Calculated properties

Ga1 Ge4 La2 Zn3 [P-4m2, no. 115] was studied in r²SCAN, where its CIELAB lightness equals 83, its CIELAB red-green coordinate a* equals -1, its CIELAB b* equals 2 and its chroma in the CIE L*a*b* colour space equals 2.
Al1 Ir5 Sc4 [P4/mmm, no. 123] was studied in r²SCAN, where its CIELAB lightness equals 78, its CIELAB red-green coordinate a* equals -1, its CIELAB b* equals 17 and its chroma in the CIE L*a*b* colour space equals 17.
Ag2 Cu1 S2 [Immm, no. 71] was studied in r²SCAN, where its CIELAB lightness equals 60, its CIELAB red-green coordinate a* equals -5, its CIELAB b* equals 2 and its chroma in the CIE L*a*b* colour space equals 5.
Ni1 Sc2 Zn1 [P4/mmm, no. 123] was studied in r²SCAN, where its CIELAB lightness equals 71, its CIELAB red-green coordinate a* equals 1, its CIELAB b* equals -1 and its chroma in the CIE L*a*b* colour space equals 2.
Within r²SCAN, C2 Ni1 Ti4 [Cmcm, no. 63] is found to have a CIELAB lightness of 72, a CIELAB red-green coordinate a* of 1, a CIELAB b* of -3 and a chroma in the CIE L*a*b* colour space of 3.
Within r²SCAN+rVV10, La1 Se4 Y3 [P6$_{3}$/mmc, no. 194] is found to have a CIELAB lightness of 74, a CIELAB red-green coordinate a* of 8, a CIELAB b* of 49 and a chroma in the CIE L*a*b* colour space of 49.
Ag1 Au1 Cu1 Mg1 [F-43m, no. 216] was studied in r²SCAN, where its CIELAB lightness equals 92, its CIELAB red-green coordinate a* equals 2, its CIELAB b* equals 29 and its chroma in the CIE L*a*b* colour space equals 29.
ordered LaNi$_{2}$Ga$_{0.5}$Al$_{0.5}$ [P-3m1, no. 164] was studied in r²SCAN, where its CIELAB lightness equals 79, its CIELAB red-green coordinate a* equals 0.00, its CIELAB b* equals 4 and its chroma in the CIE L*a*b* colour space equals 4.
Within r²SCAN, Ag4 In5 Sr2 [Immm, no. 71] is found to have a CIELAB lightness of 87, a CIELAB red-green coordinate a* of -1, a CIELAB b* of 2 and a chroma in the CIE L*a*b* colour space of 2.
Within r²SCAN, TiZn [P4/mmm] is found to have a CIELAB lightness of 76, a CIELAB red-green coordinate a* of 3, a CIELAB b* of -1 and a chroma in the CIE L*a*b* colour space of 3.
Within r²SCAN, As1 Cu1 Ni1 S2 [Cmc2$_{1}$, no. 36] is found to have a CIELAB lightness of 73, a CIELAB red-green coordinate a* of 3, a CIELAB b* of 1 and a chroma in the CIE L*a*b* colour space of 3.
Within r²SCAN, Mn1 Ta4 W1 [P4/mmm, no. 123] is found to have a CIELAB lightness of 80, a CIELAB red-green coordinate a* of -1, a CIELAB b* of 1 and a chroma in the CIE L*a*b* colour space of 1.
Within r²SCAN, BaMg4Zn2 [Cmmm] is found to have a CIELAB lightness of 86, a CIELAB red-green coordinate a* of 5, a CIELAB b* of -2 and a chroma in the CIE L*a*b* colour space of 5.
Ge3 Rh6 Si1 Y1 [P-6m2, no. 187] was studied in r²SCAN, where its CIELAB lightness equals 76, its CIELAB red-green coordinate a* equals 4, its CIELAB b* equals -1 and its chroma in the CIE L*a*b* colour space equals 4.
SmCo3B2 [P6/mmm] was studied in r²SCAN, where its CIELAB lightness equals 78, its CIELAB red-green coordinate a* equals -2, its CIELAB b* equals 6 and its chroma in the CIE L*a*b* colour space equals 7.
Cu3 Ni2 Sr1 [P6/mmm, no. 191] was studied in r²SCAN, where its CIELAB lightness equals 76, its CIELAB red-green coordinate a* equals 4, its CIELAB b* equals -5 and its chroma in the CIE L*a*b* colour space equals 7.
Zr2Fe3Sn [P63/mmc] was studied in r²SCAN, where its CIELAB lightness equals 78, its CIELAB red-green coordinate a* equals 2, its CIELAB b* equals 3 and its chroma in the CIE L*a*b* colour space equals 4.
In1 Ni7 P2 [I4/mmm, no. 139] was studied in r²SCAN, where its CIELAB lightness equals 80, its CIELAB red-green coordinate a* equals 1, its CIELAB b* equals 3 and its chroma in the CIE L*a*b* colour space equals 4.
Within r²SCAN+rVV10, Ir2 Pt1 Te6 [C2/m, no. 12] is found to have a CIELAB lightness of 76, a CIELAB red-green coordinate a* of -1, a CIELAB b* of -4 and a chroma in the CIE L*a*b* colour space of 4.
Bi2 Li3 Pr1 [P-3m1, no. 164] was studied in r²SCAN, where its CIELAB lightness equals 70, its CIELAB red-green coordinate a* equals 4, its CIELAB b* equals -3 and its chroma in the CIE L*a*b* colour space equals 5.
Within r²SCAN+rVV10, Ag1 Se1 Te2 [I4/mmm, no. 139] is found to have a CIELAB lightness of 95, a CIELAB red-green coordinate a* of -4, a CIELAB b* of 11 and a chroma in the CIE L*a*b* colour space of 12.
Within r²SCAN, Ir1 Mo1 Ta2 [Fm-3m, no. 225] is found to have a CIELAB lightness of 82, a CIELAB red-green coordinate a* of -4, a CIELAB b* of 0.00 and a chroma in the CIE L*a*b* colour space of 4.
Within r²SCAN, TlMnSe2 [R-3m] is found to have a CIELAB lightness of 60, a CIELAB red-green coordinate a* of 3, a CIELAB b* of -3 and a chroma in the CIE L*a*b* colour space of 4.
Within r²SCAN, La1 Pt2 Sc1 Zn1 [I-4m2, no. 119] is found to have a CIELAB lightness of 73, a CIELAB red-green coordinate a* of 4, a CIELAB b* of 14 and a chroma in the CIE L*a*b* colour space of 14.